Calculated properties

Formula	System	Functional	Remark	Result
H2* + O* -> OH* + H* step on the W(110) slab	-	rev-vdW-DF2	not checked against measurements	reaction energy at infinite separation of the adsorbed species 0.26 eV
Al(CH3)3I(ads) → Al(CH3)2I(ads) + CH3(ads) on Al3Ti(110) with Al termination	-	RPBE//rev-vdW-DF2	this method puts whole depositions too far uphill; an adsorbate has partly split	reaction energy at infinite separation of the adsorbed species -0.20 eV
model native oxide of W: a-WO3, 4.1 OH nm⁻²	reaction O-H* + Ru(tmm)(CO)3 → O-Ru(CO)3(tmm·H)* (Ru(tmm)(CO)3 = tricarbonyl(trimethylenemethane)ruthenium) at a full inhibitor layer of butylphosphonic acid (bound by BuPO3H2 + OH* → PC4H10O3* + H2O; 1.4 per nm²), less one molecule per cell,, 1.46 nm² periodic slab model	optB88-vdW//r²SCAN+rVV10	not checked against measurements; one patch of a glass that a learned potential made	final-state energy with products adsorbed, relative to reactants at infinite separation -1.54 eV
clean Si(001)-(2×1) apart from the reaction site	reaction SiHCl* → Si* + HCl(g) (elimination from an adsorbed fragment; the group's Cl leaves with one of its own H atoms) bridging neighbouring atoms of two dimers in one row (Si and Si), 2.36 nm² simulation cell	rev-vdW-DF2//r²SCAN+rVV10	not checked against measurements; a state with two lone dangling bonds may have a lower, spin-polarized form	reaction energy to the separated products 1.93 eV